DFT results

- indium zinc oxide (amorphous, 1 In per 1 Zn), O atom (bonded to 1 In and 3 Zn; to 1 In and 2 Zn without the defect; 3.36 Å from the defect) at an O vacancy with one H 3.6 Å away (charge -1; as H on metal; the missing O was bonded to 1 In and 3 Zn; the metals nearest to the vacant site are In at 2.0 Å, Zn at 2.1 Å, In at 2.4 Å, In at 2.6 Å and Zn at 3.1 Å): LAK on r2SCAN geometries (remark: such values missed their lab check; a learned potential made the glass; it may ionize in a larger cell; metals trap two of the electrons, and in HSE06 such forms are almost never as stable as charge +1; the sign means little, as η is near 1) ¹⁷O quadrupolar coupling constant C_Q 2.62 MHz
- amorphous In-Zn oxide (In:Zn = 5:1), O atom (bonded to 2 In and 1 Zn at 1.84 to 2.07 Å), defect-free, quenched sample 4: LAK on r2SCAN geometries (remark: such values missed their lab check; a learned potential made the glass) ¹⁷O quadrupolar coupling constant C_Q 3.63 MHz
- amorphous InGaZnO_x (In/Ga/Zn molar ratio 2/1/3), O atom (bonded to 3 In and 1 Zn; 3.28 Å from the defect) at interstitial H (charge +1; as a hydroxyl; nearest metals Zn at 2.4 Å, Zn at 2.4 Å, In at 2.5 Å, In at 2.6 Å and In at 2.7 Å): r2SCAN (remark: such values missed their lab check; a learned potential made the glass) ¹⁷O quadrupolar coupling constant C_Q 1.12 MHz, quadrupolar asymmetry 0.74
- amorphous In-Ga oxide (In:Ga = 3:1), O atom (bonded to 2 In and 2 Ga; 3.97 Å from the defect) at an O vacancy (charge +2; the missing O was bonded to 3 In and 1 Ga; nearest metals In at 1.9 Å, In at 2.2 Å, Ga at 2.4 Å, In at 2.6 Å and In at 3.3 Å): HSE06 on r2SCAN geometries (remark: such values missed their lab check; a learned potential made the glass) ¹⁷O quadrupolar coupling constant C_Q 2.95 MHz